First-principles data

Within PBEsol, the (111) surface of PuRh3 (Pm-3m) (4.5 Å film) is found to have a work function of 4.03 eV. A (10-10) film of Mg-Sc-Cu compound MgScCu2 (about 11 Å thick (on the ordered crystal's own axes), with Au for the outermost Cu) was studied in HSE06, where its work function equals 3.92 eV. Within HSE06, a (11-20)-oriented surface of iridium silicide Ir3Si2 (#164) (6.0 Å film) is found to have a work function of 5.01 eV. A (110)-oriented surface of Ti-Ta-Nb-Ru compound TiTaNbRu3 (#99) (4.3 Å film) was studied in r²SCAN+SOC, where its work function equals 4.42 eV. Within mBEEF, a (010) film of indium palladium antimonide InPd4Sb3 (about 11 Å thick (on the ordered crystal's own axes), with P for the outermost Sb) is found to have a work function of 5.07 eV. The (010) surface of BaSbAs (P21/m) (8.5 Å film) was studied in r2SCAN, where its work function equals 3.37 eV. A (010)-oriented surface of Ta-W-Mo compound TaWMo2 (#44) (6.7 Å film) was studied in r2SCAN, where its work function equals 4.76 eV. A (110)-oriented surface of Mg-Y-Pt compound Mg4YPt5 (#123) (9.4 Å film) was studied in HSE06, where its work function equals 4.01 eV. Within HSE06, a (100) film of calcium iron nickel arsenide CaFeNiAs2 (about 8 Å thick, with Bi for the outermost As) (remark: doubtful) is found to have a work function of 4.11 eV. Within PBEsol, a (11-20)-oriented surface of Ta-W-Mo-Al compound TaWMo4Al2 (#166) (8.9 Å film) is found to have a work function of 4.71 eV. A sheet of NbMoSe4 (C2/m) (1 layer) was studied in LDA, where its work function equals 5.78 eV. Na substituting for K in a sheet of KOsOBr4 (1 in 4) was studied in HSE06 (remark: doubtful: this k-mesh is coarse for a metal), where its work function equals 6.79 eV. Within r²SCAN+SOC, a (11-20)-oriented surface of zirconium vanadium carbide ZrV3C4 (#166) (6.0 Å film) is found to have a work function of 3.80 eV. The (110) surface of La5PtZn4 (P4/mmm) (5.2 Å film) was studied in HSE03, where its work function equals 2.73 eV. A sheet of C3 Ga1 Ge3 In2 V3 was studied in PBEsol (remark: doubtful), where its work function equals 4.03 eV. A (110) film of La-Ag-Cu compound La2AgCu (about 8 Å thick, with Au for the outermost Ag) was studied in BLYP, where its work function equals 2.71 eV. Within PBEsol, the (10-10) surface of Ru3Co (P63/mmc) (9.1 Å film) is found to have a work function of 4.97 eV. Within HISS, a (0001)-oriented surface of Ir-In compound Ir2In3 (#164) (16.5 Å film) is found to have a work function of 4.35 eV. Within optB86b-vdW, a sheet of ZrSeTe (P63mc) (3 layers) is found to have a work function of 5.05 eV. A (100)-oriented surface of gadolinium gold silicide GdAu2Si2 (#139) (6.3 Å film) was studied in r2SCAN, where its work function equals 4.44 eV. Within PBEsol, a (10-10)-oriented surface of Sm-Os compound SmOs2 (#194) (13.7 Å film) is found to have a work function of 2.81 eV. A sheet of MnS2 (manganese disulphide) (#186) (1 layer) was studied in LDA, where its work function equals 5.97 eV. A (10-10)-oriented surface of Nb-W compound NbW2 (#164) (15.6 Å film) was studied in r2SCAN, where its work function equals 4.19 eV. Within optB86b-vdW, a (100)-oriented surface of titanium palladium silicide Ti2PdSi2 (#127) (6.2 Å film) is found to have a work function of 3.94 eV. A (10-10)-oriented surface of Sc-Zr compound ScZr8 (#191) (14.9 Å film) was studied in r2SCAN, where its work function equals 4.21 eV. Within PBEsol, a (10-11)-oriented surface of Mg-Pt-Ga compound MgPt3Ga3 (#148) (11.0 Å film) is found to have a work function of 4.64 eV. Within PBEsol, the (100) surface of BaPdP (I41md) (10.9 Å film) is found to have a work function of 2.99 eV. A (100)-oriented surface of Cr-Ni compound CrNi4 (#87) (8.3 Å film) was studied in mBEEF (remark: doubtful), where its work function equals 4.70 eV. Within r²SCAN+D3(BJ), the (001) surface of IrIn2O6 (P42/mnm) (4.9 Å film) is found to have a work function of 4.62 eV. Within r2SCAN, a (110)-oriented surface of Ni3B (trinickel boride) (#82) (11.8 Å film) is found to have a work function of 4.99 eV. Within BLYP, a (11-20) film of magnesium yttrium arsenide Mg2YAs2 (about 11 Å thick (on the ordered crystal's own axes)) is found to have a work function of 2.78 eV. Within r²SCAN+SOC, a (110)-oriented surface of Ir-Pt compound Ir5Pt (#123) (5.8 Å film) is found to have a work function of 5.51 eV.